First-principles data

1. magnesium zinc oxide (MgZn4O5) (space group R3m, #160), manganese at the zinc position (site 4 of 4), 1 in 12: rSCAN net spin magnetization integrated over the cell 5 μB, largest local magnetic moment (spin contribution) 4.412 μB
2. SnGe3Si2N8 (space group Pm), neutral N vacancy (site 2 of 8), 28-atom cell: DFT (PBEsol) (remark: doubtful) net spin magnetization integrated over the cell 0.373 μB, largest local magnetic moment (spin contribution) 0.029 μB
3. GeO4Si (space group C2, #5), nitrogen at the oxygen position (site 2 of 5), 12.5% N: PBE+D3(BJ) net spin magnetization integrated over the cell 1 μB, largest local magnetic moment (spin contribution) 0.529 μB
4. C2SiTi (space group P3m1, #156), tantalum at the titanium position (site 1 of 2), 1 in 8: DFT (PBE) (remark: doubtful) net spin magnetization integrated over the cell 0.948 μB
5. S3SeW2 (space group P3m1, #156), vanadium at the tungsten position (next to 6 S), 25% V: DFT (PBE) (remark: doubtful: the moment doesn't fit the electron count, so bands are partly filled on this k-mesh) net spin magnetization integrated over the cell 0.769 μB, largest local magnetic moment (spin contribution) 0.768 μB
6. gallium aluminum oxide (GaAlO3) (space group Cm, #8), nitrogen at the oxygen position (next to 3 Ga), 8.33% N: DFT (PBE) net spin magnetization integrated over the cell 1 μB, largest local magnetic moment (spin contribution) 0.927 μB
7. sodium lithium chromium fluoride (NaLiCr2F8) (space group Immm, #71), lead at the chromium position, 1 in 6: DFT (PBEsol) net spin magnetization integrated over the cell 14 μB, largest local magnetic moment (spin contribution) 2.318 μB
8. scandium aluminum nitride (Sc3AlN4) (space group R-3m, #166), neutral scandium vacancy (site 1 of 2), 32-atom cell: PW91 (remark: doubtful: the moment doesn't fit the electron count, so bands are partly filled on this k-mesh) net spin magnetization integrated over the cell 1.152 μB, largest local magnetic moment (spin contribution) 0.180 μB
9. GeBiSbSe4, neutral Se-on-Sb antisite in a sheet, 28-atom cell: vdW-DF2 (remark: doubtful) net spin magnetization integrated over the cell 0.000 μB, largest local magnetic moment (spin contribution) 0.000 μB
10. GeO4Sn (space group Cmmm, #65), phosphorus at the oxygen position (next to 2 Ge and 1 Sn), 1 in 16: DFT (PBEsol) net spin magnetization integrated over the cell 0.969 μB, largest local magnetic moment (spin contribution) 0.382 μB
11. MoS2Te2W (space group P-6m2, #187), neutral sulfur vacancy, 24-atom cell: SCAN (remark: doubtful) net spin magnetization integrated over the cell 0.318 μB, largest local magnetic moment (spin contribution) 0.099 μB
12. Mo3S4Se2, iodine at the sulfur position (site 3 of 4) in a sheet, 1 in 12: DFT (PBE) net spin magnetization integrated over the cell 1 μB, largest local magnetic moment (spin contribution) 0.404 μB
13. FeIP (space group Pmn2_1, #31), neutral interstitial copper atom, 24-atom cell: DFT (PBEsol) (remark: doubtful) net spin magnetization integrated over the cell 0.265 μB, largest local magnetic moment (spin contribution) 0.049 μB
14. ScInGaN3 (space group Imm2), neutral Sc vacancy, under -2.4% of biaxial strain in the (001) plane ({001} on the underlying tetragonal axes), 30-atom cell: TPSS net spin magnetization integrated over the cell 3 μB, largest local magnetic moment (spin contribution) 0.509 μB
15. tetragonal hafnium oxide, copper at the hafnium position, 1 in 8: DFT (PBE) net spin magnetization integrated over the cell 3 μB, largest local magnetic moment (spin contribution) 0.960 μB
16. SrBaF4 (space group P4/mmm), neutral F vacancy, 24-atom cell: DFT (PBEsol) net spin magnetization integrated over the cell 1 μB, largest local magnetic moment (spin contribution) 0.028 μB
17. wolframite-type MnMoO4 (space group P2/c), Fe substituting for Mn, 1 in 4: vdW-DF-C09 (remark: not the ground state; doubtful: the moment doesn't fit the electron count, so bands are partly filled on this k-mesh) net spin magnetization integrated over the cell 18.77 μB, largest local magnetic moment (spin contribution) 4.118 μB
18. silver bifluoride (space group R-3m, #166), oxygen at the fluorine position, 1 in 16: DFT (PBE) net spin magnetization integrated over the cell 1 μB, largest local magnetic moment (spin contribution) 0.174 μB
19. magnesium zinc oxide (MgZn2O3) (space group Cm, #8), neutral magnesium vacancy (site 1 of 2), 36-atom cell: PBEsol+D3 net spin magnetization integrated over the cell 2 μB, largest local magnetic moment (spin contribution) 0.323 μB
20. beta-silicon nitride, carbon at the nitrogen position (site 1 of 2), 1 in 16: WC net spin magnetization integrated over the cell 1 μB, largest local magnetic moment (spin contribution) 0.238 μB
21. cesium silver indium chloride double perovskite, selenium at the chlorine position, 8.33% Se: DFT (PBEsol) net spin magnetization integrated over the cell 1 μB, largest local magnetic moment (spin contribution) 0.453 μB
22. AlAsGaSb (space group R3m, #160), neutral antisite arsenic on the gallium sublattice, under +0.8% of biaxial strain in the (0001) plane (on the ordered crystal's own axes), 28-atom cell: DFT-LDA (remark: doubtful) net spin magnetization integrated over the cell 0.000 μB
23. Cl5IMg3 (space group P31m, #157), neutral chlorine self-interstitial, 27-atom cell: DFT-LDA net spin magnetization integrated over the cell 1 μB, largest local magnetic moment (spin contribution) 0.513 μB
24. zinc nickel oxide (ZnNi3O4) (space group R-3m, #166), neutral zinc vacancy, 32-atom cell: DFT (PBEsol) (remark: doubtful: the moment doesn't fit the electron count, so bands are partly filled on this k-mesh) net spin magnetization integrated over the cell 1.453 μB, largest local magnetic moment (spin contribution) 1.316 μB
25. Mg3S2Te (space group P3m1, #156), aluminum at the magnesium position (next to 1 S and 3 Te), 1 in 12: r²SCAN+rVV10 (remark: doubtful) net spin magnetization integrated over the cell 0.165 μB, largest local magnetic moment (spin contribution) 0.018 μB
26. S5SeZn6 (space group P3m1, #156), phosphorus at the sulfur position (site 1 of 5), 6.67% P: DFT-LDA (remark: doubtful) net spin magnetization integrated over the cell 0.268 μB, largest local magnetic moment (spin contribution) 0.088 μB
27. MoSTe3W (space group P3m1, #156), bromine at the sulfur position, under +2.4% of biaxial strain in the (0001) plane (on the ordered crystal's own axes), 1 in 4: HSE06 hybrid DFT (remark: doubtful) net spin magnetization integrated over the cell 1 μB
28. Al3La3N2O6 (space group Cm, #8), neutral aluminum vacancy (4-fold site), 28-atom cell: DFT-LDA net spin magnetization integrated over the cell 3 μB, largest local magnetic moment (spin contribution) 0.784 μB
29. N-melilite La2N4O3Si3, boron at the silicon position (next to 4 N), 8.33% B: SCAN net spin magnetization integrated over the cell 1 μB, largest local magnetic moment (spin contribution) 0.164 μB
30. cadmium zinc telluride (Cd2ZnTe3) (space group I-4m2, #119), manganese at the zinc position, 1 in 5: DFT (PBE) (remark: doubtful) net spin magnetization integrated over the cell 5 μB
31. zinc-blende SiSn, neutral tin vacancy, 32-atom cell: DFT (PBEsol) (remark: doubtful: the moment doesn't fit the electron count, so bands are partly filled on this k-mesh) net spin magnetization integrated over the cell 0.506 μB, largest local magnetic moment (spin contribution) 0.026 μB
32. indium gallium aluminum arsenide (InGa2Al2As5) (space group R3m, #160), tin at the gallium position (site 1 of 2), 25% Sn: r2SCAN meta-GGA (remark: doubtful) net spin magnetization integrated over the cell 0.440 μB, largest local magnetic moment (spin contribution) 0.069 μB